First-principles data

With DFT-r2SCAN, we obtain for LaBe2H7 (space group Pa-3) a calculated density of 2.93 g/cm3 and a cohesion energy of 3.08 eV/atom.
With DFT-PBE, we obtain for Sr5Sn3 (space group I4/mcm) a calculated density of 4.30 g/cm3, an E_compound − E_competing phases of 2 meV per atom, a cohesion energy of 2.83 eV/atom and a density of states at the Fermi level of 0.47 per eV per atom.
With DFT-r2SCAN, we obtain for Zn3Au4MnCs (space group Cm) a calculated density of 9.88 g/cm3, a cohesion energy of 2.71 eV/atom and a density of states at the Fermi level of 0.37 per eV per atom.
Calculations on FeCuGe2O6 (space group C2/c) with DFT-r2SCAN yield a calculated density of 5.22 g/cm3, an E_compound − E_competing phases of 102 meV per atom and a cohesion energy of 4.82 eV/atom.
With DFT-r2SCAN, we obtain for CrMnOsGa (space group F-43m) a calculated density of 11.13 g/cm3, an E_compound − E_competing phases of -45 meV per atom, a cohesion energy of 4.60 eV/atom and a density of states at the Fermi level of 0.33 per eV per atom.
Calculations on Fe2CaNa2O5 (space group P-1) with r2SCAN+U yield a calculated density of 4.12 g/cm3 and an E_compound − E_competing phases of 57 meV per atom.
With r2SCAN+U, we obtain for Fe3K2O2F7 (space group C2) a calculated density of 3.67 g/cm3 and an E_compound − E_competing phases of 63 meV per atom.
With DFT-r2SCAN, we obtain for Ag2CsAs (space group I41/amd) a calculated density of 5.04 g/cm3, an E_compound − E_competing phases of 109 meV per atom and a cohesion energy of 2.54 eV/atom.